a-InGaZnO4 at a low density of 4.75 g/cm³, H atom (neighbours Ga at 1.82 Å (which has 3 O); nearest O at 2.50 and 2.68 Å; H at 0.884 Å) at an O vacancy holding two H (charge +1; as H2; the missing O was bonded to 2 In, 1 Ga and 1 Zn; nearest metals Zn at 2.2 Å, Ga at 2.3 Å, In at 2.6 Å, In at 2.6 Å and Ga at 3.2 Å)
functional: LAK on r2SCAN geometries
remark: a learned potential made the glass; this form is never the stable one in HSE06
s contribution to the local spin moment in the PAW sphere: 0.015 electrons

Ru(0001) + 15.9 N/nm² (adsorbed on the bare surface), 0.76 nm² cell
functional: r2SCAN+rVV10
remark: a rebuilt layer, which a real surface needn't reach; this method missed its lab check on level shifts
WF: 5.64 eV
work function change relative to the unmodified surface: 0.56 eV